Computed values

| Formula | Symmetry | System | Theory | Remark | Result |
|---|---|---|---|---|---|
| Pb3HgTe4 | R3m | constrained to the Cd3HgTe4 lattice | r²SCAN | - | average nearest-neighbor distance ⟨dNN⟩ 2.969 angstrom; mean distance d_avg of the 4 nearest atoms from the Pb site 3.006 angstrom |
| argutite (germanium oxide) | - | under +3.6% shear between [001] and [100] | r²SCAN | - | average nearest-neighbor distance ⟨dNN⟩ 1.859 angstrom; shortest O nearest-neighbour distance 1.859 angstrom; longest O bond length in the first coordination shell 1.909 angstrom |
| As3PSe6 | Pm | constrained to the As3PTe6 lattice | r2SCAN+D3(BJ) | - | average nearest-neighbor distance ⟨dNN⟩ 2.413 angstrom; avg. 1NN shell distance (Se site) 2.792 angstrom |
| Al6PAs5 | C222 | under biaxial strain of +1.5% in the (001) plane, other dimensions fixed | r²SCAN | - | average nearest-neighbor distance ⟨dNN⟩ 2.451 angstrom; shortest Al nearest-neighbour distance 2.415 angstrom; longest Al bond length in the first coordination shell 2.482 angstrom |
| rubidium hydride (RbH) | P63/mmc | constrained to the CsH lattice | r²SCAN | - | average nearest-neighbor distance ⟨dNN⟩ 3.162 angstrom; mean distance d_avg of the 6 nearest atoms from the Rb site 3.162 angstrom |
| CoNi2Ga | P4/mmm | constrained to the PtNi2Ga lattice | r²SCAN | - | average nearest-neighbor distance ⟨dNN⟩ 2.589 angstrom; mean distance d_avg of the 12 nearest atoms from the Co site 2.605 angstrom |
| Cs2RbAsF6 | Fm-3m | +1.6% uniaxial strain along [110], other dimensions held | HSE | - | average nearest-neighbor distance ⟨dNN⟩ 2.383 angstrom; shortest Cs nearest-neighbour distance 3.362 angstrom; longest Cs bond length in the first coordination shell 3.434 angstrom |
| rhombohedral aluminium carbide | - | -1.5% strain along the [1-100] axis, no transverse cell relaxation | r²SCAN | - | average nearest-neighbor distance ⟨dNN⟩ 1.951 angstrom; shortest C nearest-neighbour distance 1.911 angstrom; longest C bond length in the first coordination shell 2.162 angstrom |
| Be2Cd2ZnHgS6 | Cm | +1.5% shear strain between [100] and [010] | r²SCAN | - | average nearest-neighbor distance ⟨dNN⟩ 2.279 angstrom; shortest Cd nearest-neighbour distance 2.475 angstrom; longest Cd bond length in the first coordination shell 2.535 angstrom |
| TiZn2Ge | P4/mmm | constrained to the HfZn2Ge lattice | r²SCAN | - | average nearest-neighbor distance ⟨dNN⟩ 2.782 angstrom; mean distance d_avg of the 12 nearest atoms from the Ti site 2.834 angstrom |
| Hf3CO2 | Immm | under biaxial strain of +2% in the (001) plane, other dimensions fixed | r²SCAN | - | average nearest-neighbor distance ⟨dNN⟩ 2.259 angstrom; shortest O nearest-neighbour distance 2.316 angstrom; longest O bond length in the first coordination shell 2.427 angstrom |
| bismuth indate (BiInO3) | Pna21 | under biaxial strain of +2.4% in the (001) plane, other dimensions fixed | r²SCAN | - | average nearest-neighbor distance ⟨dNN⟩ 2.167 angstrom; shortest In nearest-neighbour distance 2.154 angstrom |
| CdPtSn2O6 | Cmmm | +1.5% uniaxial strain along [001], other dimensions held | r²SCAN | - | average nearest-neighbor distance ⟨dNN⟩ 2.070 angstrom; shortest O nearest-neighbour distance 2.007 angstrom; longest O bond length in the first coordination shell 2.360 angstrom |
| CaZn2P2 | P-3m1 | under biaxial strain of +3% in the (0001) plane, other dimensions fixed | GGA-PBEsol | - | average nearest-neighbor distance ⟨dNN⟩ 2.566 angstrom; shortest Zn nearest-neighbour distance 2.468 angstrom; longest Zn bond length in the first coordination shell 2.504 angstrom |
| CsYCdCl6 | P312 | constrained to the CsYCdBr6 lattice | r²SCAN | - | average nearest-neighbor distance ⟨dNN⟩ 2.812 angstrom; mean distance d_avg of the 2 nearest atoms from the Cl site 2.692 angstrom |
| α-elemental tin | Fd-3m | +1.6% strain along the [001] axis, no transverse cell relaxation | r²SCAN | - | average nearest-neighbor distance ⟨dNN⟩ 2.859 angstrom; shortest Sn nearest-neighbour distance 2.859 angstrom; longest Sn bond length in the first coordination shell 2.859 angstrom |
| Ga3PO7 | R3m | constrained to the Al3PO7 lattice | r²SCAN | - | average nearest-neighbor distance ⟨dNN⟩ 1.670 angstrom; mean distance d_avg of the 5 nearest atoms from the Ga site 1.875 angstrom |
| Rb6OTe2 | P-3m1 | constrained to the Cs6OTe2 lattice | r²SCAN | - | average nearest-neighbor distance ⟨dNN⟩ 3.033 angstrom; avg. 1NN shell distance (Rb site) 2.791 angstrom |
| PdAl | Pm-3m | on the lattice of PdCu | r²SCAN | - | average nearest-neighbor distance ⟨dNN⟩ 2.584 angstrom; mean distance d_avg of the 8 nearest atoms from the Al site 2.584 angstrom |
| TaTi2SiC4 | P3m1 | -2.4% strain along the [0001] axis, no transverse cell relaxation | r²SCAN | - | average nearest-neighbor distance ⟨dNN⟩ 1.964 angstrom; shortest Si nearest-neighbour distance 1.858 angstrom; longest Si bond length in the first coordination shell 1.985 angstrom |
| CaZnO2 | R-3m | on the lattice of SrZnO2 | HSE | - | average nearest-neighbor distance ⟨dNN⟩ 1.968 angstrom; mean distance d_avg of the 6 nearest atoms from the Ca site 2.524 angstrom |
| CuHg2GaTe3S | Cm | under biaxial strain of +3.6% in the (001) plane, other dimensions fixed | GGA-PBEsol | - | average nearest-neighbor distance ⟨dNN⟩ 2.538 angstrom; shortest Te nearest-neighbour distance 2.623 angstrom; longest Te bond length in the first coordination shell 2.860 angstrom |
| Hf2Mo | Cmcm | +2% strain along the [010] axis, no transverse cell relaxation | r²SCAN | - | average nearest-neighbor distance ⟨dNN⟩ 2.747 angstrom; shortest Mo nearest-neighbour distance 2.726 angstrom; longest Mo bond length in the first coordination shell 2.989 angstrom |
| CrB-type YSi | Cmcm | +3% biaxial strain in the (100) plane, other dimensions held | r²SCAN | - | average nearest-neighbor distance ⟨dNN⟩ 2.783 angstrom; shortest Si nearest-neighbour distance 2.567 angstrom; longest Si bond length in the first coordination shell 2.567 angstrom |
| CdSn2Te2Se | C2 | constrained to the PbSn2Te2Se lattice | r²SCAN | - | average nearest-neighbor distance ⟨dNN⟩ 2.885 angstrom; mean distance d_avg of the 6 nearest atoms from the Cd site 3.094 angstrom |
| lead zirconium oxide (PbZrO3) | R-3c | - | HSE | doubtful: two programs disagree under PBEsol | average nearest-neighbor distance ⟨dNN⟩ 2.189 angstrom; c-axis length 14.25 angstrom |
| Au5Ag | Cmmm | +1% strain along the [010] axis, no transverse cell relaxation | r²SCAN | - | average nearest-neighbor distance ⟨dNN⟩ 2.892 angstrom; shortest Ag nearest-neighbour distance 2.892 angstrom; longest Ag bond length in the first coordination shell 2.936 angstrom |
| Na2CaGeCl6 | R3 | -2.25% biaxial strain in the (0001) plane, other dimensions held | r²SCAN | - | average nearest-neighbor distance ⟨dNN⟩ 2.666 angstrom; shortest Cl nearest-neighbour distance 2.638 angstrom; longest Cl bond length in the first coordination shell 2.811 angstrom |
| HfSiO4 | I41/amd | +3% biaxial strain in the (001) plane, other dimensions held | r²SCAN | - | average nearest-neighbor distance ⟨dNN⟩ 1.734 angstrom; shortest Hf nearest-neighbour distance 2.198 angstrom; longest Hf bond length in the first coordination shell 2.262 angstrom |
| TaNbV4 | F-43m | on the lattice of ZrNbV4 | r²SCAN | - | average nearest-neighbor distance ⟨dNN⟩ 2.700 angstrom; mean distance d_avg of the 16 nearest atoms from the Ta site 3.029 angstrom |
| InSb3STe5 | Pm | on the lattice of BiSb3STe5 | r2SCAN+D3(BJ) | - | average nearest-neighbor distance ⟨dNN⟩ 2.870 angstrom; mean distance d_avg of the 6 nearest atoms from the In site 2.929 angstrom |
| Ga2Sb2TeS3Se2 | P1 | on the lattice of Ga2Al2TeS3Se2 | HSE | - | average nearest-neighbor distance ⟨dNN⟩ 2.366 angstrom; mean distance d_avg of the 4 nearest atoms from the Sb site 2.727 angstrom |